DFT results

When F6Sn2V (C2/m, monoclinic) is calculated with r²SCAN+U+rVV10, the pressure derivative of the band gap is -80.2 meV/GPa, the theoretical hydrostatic deformation potential of the gap (dE_g/dlnV) is 2.03 eV, the normalized volume derivative of the magnetic moment, (V/M)(dM/dV) is 0.02 and the bulk modulus is 25.3 GPa.
We ran r2SCAN on LaMgGa (Pnma) and found that its E_form is -0.5 eV/atom.
We ran r²SCAN shifted to the HSE06 gap on CaO12P4Tl2 (I-4, tetragonal) and found that its refractive index in the long-wavelength limit is 1.74, its electronic contribution to the dielectric constant is 3.01, its optical constant n at 589 nm is 1.76, its optical birefringence (λ → ∞) is 0.050, its Δn(589 nm) is 0.058 and its reciprocal dispersive power is 41.
When MgO16Ti3V5 (P1, triclinic) is calculated with r²SCAN+U, the electron density-of-states effective mass is 3.9 mₑ, the effective density of states in the conduction band at 300 K is 1.9e+20 cm⁻³, the spacing of the two lowest conduction bands in the spin channel of the CBM is 0.20 eV, the separation between the spin-up and spin-down conduction band minima is 0.65 eV, the hole effective mass is 7.8 mₑ and the m_dh* is 5.0 mₑ.
When Cs2H6MnRb (I4/mmm, tetragonal) is calculated with r2SCAN, the H 1s orbital occupancy per atom is 1.5 and the occupied H 1s band centre relative to the VBM is -3.81 eV.
When Ba2S7Ta2 (C2/m, monoclinic) is calculated with r²SCAN+rVV10 shifted to the HSE06 gap, the refractive index in the long-wavelength limit is 2.24, the electronic contribution to the dielectric constant is 5.04, the optical constant n at 589 nm is 2.42, the optical birefringence (λ → ∞) is 0.052, the Δn(589 nm) is 0.063 and the reciprocal dispersive power is 8.0.
When CuLa2LiO2S2 (P-4m2, tetragonal) is calculated with r²SCAN + spin-orbit coupling, the spin-orbit-induced spin splitting in the valence band is 0.00 meV and the conduction band spin-splitting energy is 0.00 meV.
We ran r2SCAN on Na2S6Ti2U (C2/m, monoclinic) and found that its shortest Ti–S distance is 2.50 Å, its shortest U–S distance is 2.69 Å and its shortest Na–S distance is 2.80 Å.